Calculated properties

amorphous InGaZnO4 quenched at 3 K/ps, O atom (bonded to 2 In and 2 Zn; 2.62 Å from the defect) at an O vacancy holding one H (charge -1; as H on metal; the missing O was bonded to 2 In and 2 Zn; nearest metals In at 1.7 Å, Zn at 1.9 Å, In at 2.1 Å, Zn at 2.4 Å and Ga at 3.4 Å) by HSE06 on r2SCAN geometries (remark: such values missed their lab check; a learned potential made the glass; it may ionize in a larger cell; metals trap two of the electrons, and in HSE06 such forms are almost never as stable as charge +1) → NQCC C_Q for ¹⁷O 2.42 MHz
amorphous In-Ga mixed oxide with a molar In-to-Ga ratio of 1:5, O atom (bonded to 3 Ga at 1.86 to 1.89 Å), defect-free, quenched sample 5 by HSE06 on r2SCAN geometries (remark: such values missed their lab check; a learned potential made the glass) → NQCC C_Q for ¹⁷O 5.63 MHz
amorphous Ga-Zn oxide (Ga:Zn = 1:1), O atom (bonded to 1 Ga and 3 Zn; 3.91 Å from the defect) at an O vacancy holding one H (charge -1; as H on metal; the missing O was bonded to 2 Ga and 1 Zn; nearest metals Ga at 1.4 Å, Ga at 2.0 Å, Zn at 2.0 Å, Ga at 3.3 Å and Ga at 3.5 Å) by r2SCAN meta-GGA (remark: such values missed their lab check; a learned potential made the glass; metals trap two of the electrons; includes a lasting rearrangement of the glass) → NQCC C_Q for ¹⁷O -2.99 MHz, quadrupole asymmetry parameter η 0.39
amorphous Ga-Zn mixed oxide with a molar Ga-to-Zn ratio of 1:5, O atom (bonded to 4 Zn; 3.48 Å from the defect) at an O vacancy holding one H (charge +1; as H on metal; the missing O was bonded to 2 Ga and 1 Zn; nearest metals Ga at 1.9 Å, Ga at 2.0 Å, Zn at 2.6 Å, Zn at 3.0 Å and Zn at 3.4 Å) by LAK on r2SCAN geometries (remark: such values missed their lab check; a learned potential made the glass) → NQCC C_Q for ¹⁷O -1.63 MHz